amorphous Ga-Zn mixed oxide with a molar Ga-to-Zn ratio of 5:1, O atom (bonded to 3 Ga; 3.19 Å from the defect) at two interstitial H from a split H2 (charge 0; as one H on metal and a hydroxyl; the metals nearest to either H are Ga at 1.6 Å, Ga at 2.4 Å, Ga at 2.5 Å, Zn at 2.8 Å and Ga at 3.0 Å) by r²SCAN (remark: such values missed their lab check; a learned potential made the glass) → C_Q(¹⁷O) 5.85 MHz, η (EFG) 0.26
InP, P-H pair (P(In)–H(i)), charge +1, atom: In with 4 P at 2.54 to 2.65 Å, 4.1 Å from the defect by PBEsol ΔSCF on r²SCAN geometries (remark: such values missed their lab check, which had only other elements; one k-point can split like atoms by about 0.3 eV) → ΔBE(In 3d) vs. defect-free bulk 0.33 eV
Si(100)-2×1 slab with the dangling bond of every dimer atom saturated by one H, reaction Si-H* + AlCl3 → Si-Cl* + AlHCl2 (ligand's swap with surface hydrogen), calculated in a cell of 1.18 square nanometers by r²SCAN+rVV10 → ΔZPE‡ relative to the adsorbed pre-reaction complex -0.02 eV, zero-point energy correction to the transition-state energy relative to the separated reactants 0.00 eV, zero-point correction to the adsorption energy of the unreacted molecule 0.01 eV, ZPE(separated products) − ZPE(separated reactants) -0.03 eV
reaction Ir(CH2CHCHCH2)(Cp)* → Ir(cyclo[CCHCHCHCH])(CH2CHCHCH2)* + H* on Ir(211) by harmonic transition-state theory on optB88-vdW//rev-vdW-DF2 (remark: the same calculation in rev-vdW-DF2 missed its lab check on barriers) → lg(k_fwd/s⁻¹) at 200 °C 10.7, lg(k_fwd/s⁻¹) at 300 °C 11.2, lg(k_fwd/s⁻¹) at 400 °C 11.5